DFT results

[GGA-PBE] Li3As (lithium arsenide) in P6/mmm: density ρ = 1.83 g/cm³, cohesive energy per atom = 2.56 eV/atom; vs measured: Li3As (Na3As type, P63/mmc): density = 2.45 g/cm³ (X-ray density)